interstitial C near the interface of nitrided SiO2 on the polar faces of 4H-SiC, 5.4 Å into the 4H-SiC from interface 2, the C face, (000-1), of 4H-SiC against nitrided SiO2, bonded to 1 C + 2 Si at charge +2, bonded to 4 Si at charge -2; HISS (remark: one site in one model; the defect moves or rebonds away from this site; its depth differs with its charge; the same calculation in HSE06 missed its lab check); transition level above valence band of 4H-SiC (-1/-2): 3.42 eV